Computed values

## cubic ScCoPdAl intermetallic (space group F-43m), (110) slab, 4.3 Å film
DFT (PBEsol) results
surface energy γ: 1.48 J m⁻²

## monoclinic Ti2TaNb8 intermetallic (space group C2/m), (100) slab, 11.6 Å film
HISS results
remark: doubtful: it includes the strain energy of another functional's geometry
surface energy γ: 2.38 J m⁻²

## Co2Pt4AuCu (space group P4mm)
SevenNet-l3i5 (machine-learned potential) results
formation energy per atom: -0.07 eV per atom

## Hf4NbC5 (space group I4/m)
HSE06 hybrid DFT results
near-Fermi-level density of states (DOS, window half-width ≈ 0.2 eV): 0.150 states/eV per atom

## Y2PdCu3Ga4 (space group C222), Zn substituting for Ga (site 3 of 3), 1 in 12
PET-OMat-S (machine-learned potential) results
substitution energy E_sub: 0.56 eV

## tetragonal SrCuSeF (space group P4/nmm), sodium incorporated on the strontium sublattice (Na_Sr), 25% Na
WC results
remark: doubtful
total spin moment per cell: 0.000 Bohr magnetons
maximum site-projected spin moment: 0.000 Bohr magnetons

## Nb3MoCoNiCu2 (space group Pmm2)
HSE06 hybrid DFT results
near-Fermi-level density of states (DOS, window half-width ≈ 0.4 eV): 0.484 states/eV per atom
spin polarisation near the Fermi level: 11.12 %
maximum site-projected spin moment: 1.844 Bohr magnetons

## orthorhombic Sc6Ru5Sn intermetallic (space group Immm), (001) slab, 13.5 Å film
HSEsol results
remark: doubtful: it includes the strain energy of another functional's geometry
surface energy γ: 2.51 J m⁻²

## Bi2Ge3O9 (space group P63/m), In substituting for Bi, 1 in 4
DD-PBE0 results
calculated maximum bandgap in the neighbourhood of the Fermi energy: 4.415 eV
calculated energy of the lowest unoccupied state relative to the highest occupied state: 4.415 eV

## trigonal MgYAu2Zn2 intermetallic (space group P-3m1)
PET-MAD-S 1.6 (machine-learned potential) results
K_0: 85 GPa

## orthorhombic Au3Ag intermetallic (space group Pmm2)
SCAN results
near-Fermi-level density of states (DOS, window half-width ≈ 0.4 eV): 0.263 states/eV per atom

## monoclinic Y2Ni2AlGa3 intermetallic (space group Cm)
MACE-MPA-0 (machine-learned potential) results
Hill-averaged shear modulus G_H: 45.15 GPa
VRH Young's modulus: 114.4 GPa
largest normal-mode wavenumber at the simulation cell's Brillouin-zone center: 293.8 cm-1
YNiGa2–YNiAl2 mixing energy (Cmcm endmembers as reference): 2.356 meV atom⁻¹
Hill-averaged Poisson ratio: 0.267
longitudinal wave speed c_L in a polycrystal: 4.747 km s⁻¹

## Y2NiAs2 (space group P63/mmc), (11-20) surface, 6.1 Å film
HSE03 results
calculated lowest direct band-gap energy E_dir: 0.380 eV

## hexagonal WSi2 (space group P6222), Al substituting for W, 1 in 9
HSE06 hybrid DFT results
remark: doubtful: it includes the strain energy of another functional's geometry
substitution energy E_sub: 3.39 eV

## hexagonal Zr3CN2 (space group P-6m2)
OFR2 results
near-Fermi-level density of states (DOS, window half-width ≈ 0.4 eV): 0.263 states/eV per atom

## rhombohedral Ti2W3 intermetallic (space group R-3m)
r2SCAN meta-GGA results
unit-cell parameter a: 4.493 angstrom
cell parameter along the c axis: 13.73 angstrom
crystal density: 13.43 g cm⁻³
average distance from each atom to its closest neighbor: 2.704 angstrom
smallest interatomic separation: 2.654 angstrom